crystal & case & functional & remark & calculated first moment of the majority-spin V d-derived in-gap band, measured from the VBM [eV] & calculated E$_{min}$(V d, majority spin, gap) − E$_{VBM}$ [eV] & calculated top of the majority-spin V d level in the gap above the valence band edge [eV] & occupancy of the majority-spin V d-like gap state [%] & localization on V of the majority-spin V d level in the gap [%] \\
\hline
β-Ga2O3 (C2/m) with V on 8.33% of the Ga sites (3.2×10²¹ cm⁻³) & periodic array of neutral dopants, site beside 6 O, at the undoped r2SCAN lattice, no spin-orbit coupling & r2SCAN meta-GGA & not checked against measurements & 2.17 & 1.98 & 2.37 & 100 & 86 \\